According to DFT (r2SCAN), an O atom (neighbours Ga at 1.86 Å (which has 4 O), Zn at 1.97 Å (4 O), In at 2.10 Å (4 O); 3.23 Å from the defect) at an O vacancy (charge +1; the missing O was bonded to 2 In and 1 Ga; nearest metals In at 2.1 Å, In at 2.2 Å, Ga at 3.0 Å, In at 3.2 Å and Ga at 3.5 Å) in InGaZnO4 in the amorphous phase (remark: a learned potential made the glass; it may ionize in a larger cell; this form is never the stable one in HSE06) has a net s spin on the atom (in its PAW sphere) of 0.005 electrons and a net p spin on the atom (in its PAW sphere) of 0.048 electrons.